Relaxed structures from a DFT study of interstitial Pd in GaAlSb2 (P-4m2)

They can include metastable forms and reference structures, such as a clean host or a free molecule. Learned potentials proposed many of the starting structures, and made any amorphous part.

A periodic cell (Al12Ga12PdSb24, charge +2), relaxed in DD-RSH-CAM with forces of up to 0.12 eV/Å left:
49
Lattice="-4.3383 -8.6766 -6.1288 4.3383 -8.6766 6.1288 -8.6766 4.3383 6.1288" pbc="T T T"
Al -6.533 -6.484 -3.093
Sb -6.51 -8.684 -1.603
Sb -2.171 -13.003 -1.503
Sb -2.185 -4.352 -1.492
Sb -6.529 -4.341 -1.502
Sb -2.175 -8.678 -1.414
Ga -8.717 -4.332 -0.053
Ga -0.003 -13.001 0.003
Ga -4.422 -8.673 -0.001
Ga 0.03 -8.68 0.042
Ga -4.355 -4.339 0.012
Sb -0.021 -15.174 1.531
Sb -4.335 -10.857 1.524
Sb -8.617 -6.661 1.534
Sb -4.32 -6.506 1.542
Sb 0.03 -6.493 1.55
Sb -4.326 -2.161 1.528
Sb 0.002 -2.178 1.509
Sb -8.636 -2.021 1.543
Sb 0.001 -10.866 1.566
Pd -9.765 -4.349 2.28
Al -6.509 -10.839 3.016
Al -10.844 -6.549 3.017
Al -2.144 -6.505 3.043
Al -2.155 -2.195 3.024
Al -10.86 -2.129 3.027
Al -2.182 -10.852 3.057
Al -6.474 -6.523 3.066
Al -6.477 -2.165 3.054
Sb -6.53 -13.015 4.557
Sb -6.544 -8.699 4.575
Sb -2.138 -8.675 4.564
Sb 2.182 -8.677 4.589
Sb -6.529 -4.34 4.585
Sb -2.182 -4.342 4.584
Sb -6.547 0.017 4.557
Ga -4.344 -8.621 5.993
Ga -4.358 -0.059 5.987
Ga 0.015 -8.679 6.105
Ga -4.355 -4.344 6.089
Ga -0.019 -4.335 6.105
Ga -8.676 -0.014 6.118
Sb -4.358 -6.52 7.645
Sb -0.007 -6.506 7.637
Sb -4.344 -2.163 7.638
Al -2.176 -6.506 9.137
Al -6.502 -6.529 9.191
Al -6.484 -2.15 9.188
Ga -4.333 -4.331 12.243

A periodic cell (Al12Ga12PdSb24, charge +1, net moment 1 μB), relaxed in DD-RSH-CAM:
49
Lattice="-4.3383 -8.6766 -6.1288 4.3383 -8.6766 6.1288 -8.6766 4.3383 6.1288" pbc="T T T"
Pd -5.497 -8.687 -3.863
Al -6.502 -6.482 -3.076
Sb -2.195 -13.02 -1.552
Sb -2.201 -4.32 -1.567
Sb -2.189 -8.67 -1.542
Sb -6.505 -4.347 -1.507
Sb -6.524 -8.671 -1.399
Ga -4.333 -13.001 0.016
Ga -4.312 -8.671 0.05
Ga -8.675 -4.339 0.01
Ga -4.335 -4.348 0.002
Sb 0.056 -15.064 1.521
Sb -0.011 -10.847 1.518
Sb -8.654 -6.501 1.546
Sb 0.004 -6.509 1.52
Sb 0.067 -2.298 1.514
Sb -8.656 -2.163 1.527
Sb -4.32 -2.179 1.525
Sb -4.321 -10.854 1.564
Sb -4.303 -6.49 1.559
Al -6.485 -2.188 3.038
Al -2.15 -2.202 3.047
Al -2.153 -10.854 3.077
Al -6.506 -10.84 3.063
Al -10.817 -6.507 3.069
Al -6.479 -6.499 3.058
Al -2.139 -6.489 3.077
Al -10.813 -2.159 3.057
Sb -6.516 -0.006 4.541
Sb -6.503 -13.009 4.607
Sb -6.482 -8.668 4.576
Sb -2.149 -8.672 4.599
Sb 2.161 -8.675 4.573
Sb -6.511 -4.335 4.591
Sb -2.161 -4.327 4.626
Ga -8.687 -8.62 6.031
Ga -8.701 -0.067 6.023
Ga -4.323 -8.674 6.118
Ga 0.014 -8.672 6.136
Ga -8.69 -4.34 6.105
Ga -4.347 -4.335 6.122
Ga -4.428 0.003 6.151
Sb -4.337 -6.505 7.649
Sb -0.002 -6.495 7.667
Sb -4.336 -2.176 7.663
Al -6.51 -6.496 9.157
Al -2.177 -6.487 9.177
Al -6.506 -2.165 9.172
Ga -4.343 -4.341 12.218

A periodic cell (Al12Ga12PdSb24), relaxed in DD-RSH-CAM:
49
Lattice="-4.3383 -8.6766 -6.1288 4.3383 -8.6766 6.1288 -8.6766 4.3383 6.1288" pbc="T T T"
Al -6.492 -6.506 -3.084
Sb -2.159 -13.015 -1.575
Sb -6.494 -8.669 -1.559
Sb -2.158 -8.662 -1.559
Sb -6.407 -4.375 -1.536
Sb -2.154 -4.322 -1.547
Ga -0.039 -17.324 0.024
Ga -4.326 -8.579 -0.028
Ga -8.683 -4.372 0.004
Ga -4.281 -4.27 0.042
Sb -4.321 -10.798 1.421
Sb 0.012 -15.154 1.518
Sb 0.016 -10.834 1.499
Sb -8.679 -6.533 1.507
Sb -4.325 -6.458 1.539
Sb 0.012 -6.494 1.508
Sb -8.678 -2.182 1.516
Sb 0 -2.16 1.518
Sb -4.325 -2.103 1.54
Al -6.529 -10.862 3.01
Al -2.133 -10.842 3.037
Al -10.846 -6.496 3.047
Al -6.512 -6.501 3.043
Al -6.509 -2.17 3.048
Al -2.148 -6.504 3.051
Al -10.837 -2.153 3.057
Al -2.154 -2.165 3.064
Pd -4.337 -11.601 4.032
Sb -6.528 -8.685 4.54
Sb -6.601 -13.072 4.564
Sb -2.149 -8.667 4.571
Sb 2.166 -8.671 4.567
Sb -6.506 -4.339 4.565
Sb -2.166 -4.342 4.566
Sb -6.502 -0.005 4.561
Ga -8.675 -8.657 6.099
Ga -4.35 -8.713 6.072
Ga 0.006 -8.625 6.116
Ga -4.336 -4.368 6.098
Ga -8.668 -4.322 6.11
Ga 0.011 -4.318 6.083
Ga -8.66 0.016 6.109
Ga -4.335 -0.013 6.088
Sb -4.343 -6.544 7.614
Sb 0.014 -6.461 7.645
Sb -4.344 -2.188 7.605
Al -2.177 -6.531 9.145
Al -6.495 -6.504 9.17
Al -6.492 -2.17 9.162

A periodic cell (Al12Ga12PdSb24, charge +4), relaxed in DD-RSH-CAM:
49
Lattice="-4.3383 -8.6766 -6.1288 4.3383 -8.6766 6.1288 -8.6766 4.3383 6.1288" pbc="T T T"
Pd -3.417 -8.669 -3.701
Al -6.561 -6.495 -3.029
Sb -2.171 -12.991 -1.513
Sb -6.471 -8.696 -1.542
Sb -6.494 -4.318 -1.498
Sb -2.184 -4.349 -1.528
Sb -2.146 -8.711 -1.372
Ga -4.335 -12.981 0.009
Ga -8.63 -8.713 -0.007
Ga -4.363 -8.702 0.049
Ga -4.34 -4.382 0.005
Ga -8.656 -4.347 0.029
Sb -8.634 -6.534 1.529
Sb -0.081 -2.31 1.484
Sb -8.632 -2.161 1.549
Sb -4.329 -2.182 1.517
Sb -0.086 -15.031 1.551
Sb -4.328 -10.865 1.59
Sb 0.024 -10.835 1.615
Sb -4.317 -6.523 1.554
Sb 0.023 -6.527 1.574
Al -10.82 -6.519 2.989
Al -10.801 -2.205 3.034
Al -6.474 -2.186 3.046
Al -6.504 -10.844 3.083
Al -2.169 -10.821 3.101
Al -6.481 -6.53 3.061
Al -2.162 -6.512 3.073
Al -2.204 -2.205 3.064
Sb -6.467 -13.006 4.636
Sb -6.431 -8.684 4.612
Sb -2.139 -8.661 4.636
Sb -6.438 -4.35 4.568
Sb -2.144 -4.358 4.612
Sb -6.421 0.002 4.567
Sb 2.178 -8.638 4.668
Ga -8.623 -8.525 6.034
Ga -8.607 -0.167 5.987
Ga -8.627 -13.026 6.104
Ga -8.525 -4.354 6.142
Ga -4.308 -4.34 6.137
Ga 0.008 -8.658 6.167
Ga -4.302 -8.646 6.165
Sb -4.318 -6.491 7.697
Sb -0.013 -6.479 7.682
Sb -4.309 -2.186 7.674
Al -6.468 -6.478 9.226
Al -2.168 -6.481 9.206
Al -6.465 -2.144 9.191

A periodic cell (Al12Ga12PdSb24, charge -2), relaxed in DD-RSH-CAM with forces of up to 0.13 eV/Å left:
49
Lattice="-4.3383 -8.6766 -6.1288 4.3383 -8.6766 6.1288 -8.6766 4.3383 6.1288" pbc="T T T"
Pd -3.05 -8.656 -3.99
Al -6.504 -6.34 -2.973
Sb -2.185 -12.984 -1.566
Sb -6.388 -8.649 -1.611
Sb -2.217 -4.367 -1.544
Sb -2.149 -8.676 -1.414
Sb -6.824 -4.316 -1.306
Ga -8.561 -8.717 -0.074
Ga -4.464 -4.332 -0.108
Ga -4.322 -13.04 0.016
Ga -4.305 -8.686 0.082
Ga -9.678 -4.341 0.764
Sb -0.104 -15.08 1.501
Sb 0.002 -10.869 1.524
Sb -8.572 -6.631 1.514
Sb -4.312 -6.45 1.516
Sb 0.05 -6.484 1.515
Sb -0.051 -2.307 1.497
Sb -4.32 -2.208 1.503
Sb -8.608 -2.034 1.523
Sb -4.289 -10.883 1.558
Al -6.48 -10.862 3.013
Al -10.785 -6.477 3.001
Al -2.132 -6.49 3.032
Al -10.822 -2.171 3.008
Al -6.469 -2.14 3.046
Al -2.126 -10.993 3.135
Al 2.162 -10.88 3.064
Al -6.451 -6.516 3.065
Al -2.164 -2.19 3.053
Sb -6.488 -13.022 4.486
Sb -2.094 -8.695 4.507
Sb -6.45 -8.699 4.563
Sb 2.172 -8.695 4.566
Sb -6.482 -4.328 4.566
Sb -2.166 -4.348 4.605
Sb -6.444 0.025 4.566
Ga -8.652 -8.64 6.048
Ga -8.661 -0.05 6.024
Ga 0.025 -8.691 6.124
Ga -4.246 -8.636 6.063
Ga -4.335 -4.353 6.138
Ga -8.608 -4.346 6.164
Sb -4.352 -6.517 7.638
Sb -4.323 -2.174 7.625
Sb 0.042 -6.529 7.668
Al -2.155 -6.505 9.127
Al -6.474 -2.157 9.202
Ga -4.305 -4.35 12.202

A periodic cell (Al12Ga12PdSb24, charge -1, net moment 1 μB), relaxed in DD-RSH-CAM:
49
Lattice="-4.3383 -8.6766 -6.1288 4.3383 -8.6766 6.1288 -8.6766 4.3383 6.1288" pbc="T T T"
Al -2.17 -10.842 -3.06
Al -6.504 -6.514 -3.044
Sb -2.17 -13.022 -1.558
Sb -2.198 -8.67 -1.554
Sb -2.17 -4.33 -1.582
Sb -6.492 -4.34 -1.534
Sb -6.516 -8.672 -1.418
Ga -4.329 -13.002 0.007
Ga -0.03 -8.676 -0.013
Ga -8.658 -4.335 0.004
Ga -4.311 -4.344 -0.007
Ga -8.71 -8.675 0.067
Ga -4.313 -8.665 0.057
Sb 0.037 -15.095 1.504
Sb -0.021 -10.83 1.511
Sb -0.009 -6.526 1.514
Sb -8.666 -2.173 1.528
Sb -4.326 -2.208 1.55
Sb 0.047 -2.249 1.498
Sb -4.315 -10.849 1.553
Sb -8.675 -6.481 1.555
Sb -4.303 -6.482 1.554
Pd -1.464 0 2.026
Al -10.837 -2.17 3.045
Al -6.501 -10.837 3.051
Al -2.155 -10.833 3.092
Al -6.484 -6.492 3.053
Al -2.143 -6.516 3.091
Al 2.151 -6.528 3.055
Al -6.499 -2.182 3.057
Al -2.151 -2.157 3.089
Sb -6.477 -13.007 4.573
Sb -6.454 -8.664 4.56
Sb -2.093 -8.675 4.618
Sb 2.188 -8.683 4.579
Sb -6.521 -4.338 4.594
Sb -2.162 -4.334 4.594
Sb -6.484 -0.008 4.566
Ga -8.633 -13.009 6.101
Ga -4.284 -8.674 6.128
Ga -8.647 -8.628 6.069
Ga -4.34 -4.34 6.122
Ga -8.674 -0.047 6.071
Ga 0.085 -8.678 6.21
Sb -4.346 -6.499 7.654
Sb -0.006 -6.477 7.682
Sb -4.355 -2.197 7.676
Al -6.522 -6.49 9.159
Al -2.181 -6.504 9.189

A periodic cell (Al12Ga12PdSb24, charge +3, net moment 1 μB), relaxed in DD-RSH-CAM:
49
Lattice="-4.3383 -8.6766 -6.1288 4.3383 -8.6766 6.1288 -8.6766 4.3383 6.1288" pbc="T T T"
Pd -3.244 -8.653 -3.846
Al -6.569 -6.467 -3.053
Sb -6.492 -8.664 -1.559
Sb -2.187 -12.985 -1.534
Sb -6.528 -4.301 -1.517
Sb -2.201 -4.32 -1.525
Sb -2.165 -8.666 -1.412
Ga -4.353 -12.976 -0.017
Ga -8.65 -8.679 -0.029
Ga -4.376 -8.668 0.017
Ga -8.694 -4.32 0.007
Ga -4.367 -4.34 -0.011
Sb -0.092 -15.032 1.53
Sb -4.34 -10.842 1.549
Sb -8.654 -6.51 1.515
Sb -4.332 -6.49 1.535
Sb 0.011 -6.496 1.539
Sb -0.089 -2.276 1.496
Sb -4.349 -2.154 1.511
Sb -8.664 -2.137 1.528
Sb 0.003 -10.83 1.563
Al -6.515 -10.831 3.042
Al -10.835 -6.517 2.99
Al -6.497 -6.503 3.038
Al -2.167 -6.491 3.045
Al -6.501 -2.153 3.029
Al -10.836 -2.129 3.02
Al -2.179 -10.819 3.063
Al -2.218 -2.173 3.056
Sb -6.499 -12.998 4.589
Sb -6.458 -8.668 4.572
Sb -2.154 -8.65 4.59
Sb 2.154 -8.642 4.616
Sb -6.464 -4.323 4.552
Sb -2.168 -4.337 4.591
Sb -6.453 0.026 4.551
Ga -8.639 -8.556 6.015
Ga -8.63 -0.09 5.995
Ga -4.315 -8.644 6.115
Ga -0.009 -8.646 6.128
Ga -8.567 -4.333 6.112
Ga -4.33 -4.328 6.113
Sb -4.329 -2.162 7.644
Sb -4.342 -6.489 7.657
Sb -0.022 -6.473 7.652
Al -6.492 -6.483 9.181
Al -2.183 -6.472 9.162
Al -6.483 -2.135 9.161
Ga -4.327 -4.317 12.194

A periodic cell (Al12Ga12PdSb24, charge +2, net moment 2 μB), relaxed in DD-RSH-CAM:
49
Lattice="-4.3383 -8.6766 -6.1288 4.3383 -8.6766 6.1288 -8.6766 4.3383 6.1288" pbc="T T T"
Al -2.184 -10.855 -3.084
Al -6.542 -6.488 -3.089
Al -2.197 -6.504 -3.079
Sb -6.539 -8.675 -1.591
Sb -2.149 -13.005 -1.538
Sb -6.499 -4.334 -1.527
Sb -2.156 -4.35 -1.529
Sb -2.183 -8.678 -1.404
Ga -8.703 -4.34 -0.073
Ga -0.005 -12.995 0.005
Ga -4.454 -8.683 0.011
Ga -0.001 -4.357 0.003
Ga -4.333 -4.347 -0.002
Sb -0.02 -15.172 1.53
Sb -4.333 -10.864 1.514
Sb -8.587 -6.618 1.489
Sb -4.303 -6.511 1.527
Sb 0.031 -6.504 1.55
Sb -4.317 -2.168 1.514
Sb -0.001 -2.167 1.515
Sb -8.602 -2.064 1.497
Sb 0.003 -10.859 1.564
Pd -9.779 -4.345 2.272
Al -6.509 -10.847 3.022
Al -2.163 -2.193 3.038
Al -2.186 -10.835 3.06
Al 2.173 -10.846 3.071
Al -6.465 -6.515 3.061
Al -2.143 -6.514 3.055
Al -6.469 -2.177 3.057
Sb -6.534 -13.012 4.558
Sb -6.541 -8.695 4.567
Sb -2.158 -8.678 4.588
Sb 2.17 -8.674 4.597
Sb -6.519 -4.344 4.583
Sb -2.177 -4.345 4.574
Sb -6.552 0.015 4.552
Ga -4.372 -8.592 6.034
Ga -4.392 -0.087 6.029
Ga 0.003 -8.673 6.119
Ga 4.332 -8.668 6.124
Ga -4.345 -4.346 6.096
Ga -0.009 -4.334 6.088
Ga -8.645 -4.344 6.171
Sb -0.009 -6.495 7.629
Sb -4.341 -2.187 7.642
Sb -4.357 -6.499 7.653
Al -2.177 -6.498 9.146
Al -6.484 -2.166 9.192
